formula, symmetry, method, result
BiSe₂, "P1, #1", r²SCAN+rVV10, closest Se–Se contact distance 2.41 angstrom; distance between the nearest bismuth and selenium atoms 2.68 angstrom
Cu2SnGeAs4, I-4, r2SCAN, ⟨ε2^inter⟩ (800–2500 nm) 16